1. hexagonal Gd-Bi compound Gd5Bi3 (No. 193): r2SCAN+rVV10 (remark: metallic, and in good metals electrons carry most of the heat) bulk over shear modulus 2.00, longitudinal sound speed 3.18 km/s, transverse sound speed 1.75 km/s, mean sound speed 1.95 km/s, Debye temperature 187 K, minimum lattice thermal conductivity 0.39 W/(m K)
2. Fe6Pd12Zn (R-3): DFT (r2SCAN) resistivity times mean free path along worst axis 14.0 ×10⁻¹⁶ Ω m², spin polarisation of current 84 %